First-principles data

r²SCAN gives W3Be2B2 in Immm a net spin moment of 0.00 μB/atom.